First-principles data

BeCdZnS3 in P3m1
functional: MACE-MPA-0 (machine-learned potential)
Voigt–Reuss–Hill shear modulus: 25.86 GPa
Young's modulus (Voigt–Reuss–Hill average): 68.22 GPa
C11: 94.55 GPa
C12: 42.86 GPa
C13: 38.52 GPa
C33: 144.9 GPa